DFT results

Cu2Si (Immm) | DFT-r2SCAN | density of electronic states g(E) within roughly 0.2 eV on either side of the Fermi level 0.255 states/eV per atom | avg. Fermi velocity vF 8.770 10⁵ m/s | free-carrier plasma energy averaged over all directions 7.440 eV | direction-averaged resistivity scaling figure of merit (ρ0λ) 8.914 10⁻¹⁶ Ω m² | energy difference ΔE with respect to the P-62m phase 2.58 meV atom⁻¹
BaZn2AlGe (Imm2, orthorhombic) | DFT-PBEsol | density of electronic states g(E) within roughly 0.2 eV on either side of the Fermi level 0.290 states/eV per atom | modulus of rigidity (Hill average) 40.52 GPa | Young's modulus E in the Hill approximation 98.87 GPa | free-carrier plasma energy averaged over all directions 3.875 eV | direction-averaged resistivity scaling figure of merit (ρ0λ) 23.61 10⁻¹⁶ Ω m² | Poisson's ratio from the Hill-averaged bulk and shear moduli 0.220
VMoN (P31m, trigonal) | DFT-r2SCAN | density of electronic states g(E) within roughly 0.2 eV on either side of the Fermi level 0.748 states/eV per atom
AgNi2Co3 (P4/mmm) | DFT-r2SCAN | density of electronic states g(E) within roughly 0.2 eV on either side of the Fermi level 0.656 states/eV per atom | near-EF spin polarization -61.54 % | maximum local spin moment 1.994 μB
InBi (P4/nmm, tetragonal), sheared by +2.25% between the [100] and [001] axes | HSEsol (remark: doubtful) | density of electronic states g(E) within roughly 0.2 eV on either side of the Fermi level 0.199 states/eV per atom
PdAuAgSn (I-4m2, tetragonal) | DFT (LDA) | density of electronic states g(E) within roughly 0.2 eV on either side of the Fermi level 0.366 states/eV per atom | avg. Fermi velocity vF 9.401 10⁵ m/s
Ta2WCN2 (Pm) | MS-PBEl | density of electronic states g(E) within roughly 0.2 eV on either side of the Fermi level 0.142 states/eV per atom
SrCuSn2Si (I4mm, tetragonal), same cell size and shape as SrPtSn2Si | DFT-PBEsol | density of electronic states g(E) within roughly 0.2 eV on either side of the Fermi level 0.232 states/eV per atom